First-principles data

r²SCAN ΔSCF on r²SCAN+rVV10 geometries predicts that a surface O atom (bonded to 2 H and Zn; donating an H bond to Cl, donating 2 H bonds to O; 0.6 Å above the adsorbate-free surface's top heavy atom) beside reacted Cl2 (split into Cl (on Zn) and Cl (on O and Zn)) on hydroxyl-covered wurtzite-type ZnO(0001) bearing 5.6 bridge-bonded OH groups per square nanometer (adsorbed at a surface density of 0.92 × 10¹⁴ per cm²) (remark: its lab check passed, but had no case like this; the slab has an unscreened polarization field; other products may be lower) has a core-hole screening contribution to the O 1s BE shift relative to the substrate signal of 1.73 eV.